DFT results

compound & space group & case & functional & remark & conduction band minimum below the vacuum level [eV] \\
\hline
ordered In0.5Ga0.5S & P3m1, trigonal & 2D form, 1 layer & r2SCAN & doubtful & 4.36 \\
TiMoTe2Se2 & - & 2D form & MS2 & - & 5.11 \\
antifluorite Li2Te(111) surface & - & 11.2 Å film & PBEsol & - & 1.82 \\
CdI2-type PtO2 & - & 2D form, 2 layers & LDA & - & 5.64 \\
CoTa2O6(001) surface & P42/mnm, tetragonal & 18.0 Å film & HSE06 & - & 3.61 \\
zinc-blende BP & F-43m & (110) surface, 9.6 Å film & HSE06@PBE & - & 4.70 \\
LuF3(11-20) surface & P-3m1, trigonal & 5.8 Å film & HSE06@PBE & - & 1.37 \\
BiSbSeTe2 & R3m, rhombohedral & 2D form, 1 layer & PBE+D3 & doubtful & 4.41 \\